{"formula": "Mo2TbSbO9", "sg": "C2/c", "xc": "HSE06", "remark": "4f levels left out", "calculated VBM–CBM gap [eV]": 4.23}
{"formula": "UK3I2Cl6", "sg": "C2/m", "xc": "r2SCAN+U", "on-site magnetic moment m_U [Bohr magnetons]": 1.17}